Calculated properties

formula  space group  theory  calculated energy band gap [eV]
VMoSb4  Cm  DFT-HSE06  0.00